According to PET-OMAD-S+D3(BJ) (machine-learned potential), AlInSb2 [P-4m2, tetragonal] has an enthalpy of mixing ΔH_mix from the F-43m end members AlSb and InSb of 6.562 meV/atom.
According to WC, Al3InSb4 [P-43m, cubic] (remark: doubtful: it includes the strain energy of another functional's geometry) has an enthalpy of mixing ΔH_mix from the F-43m end members AlSb and InSb of 6.934 meV/atom.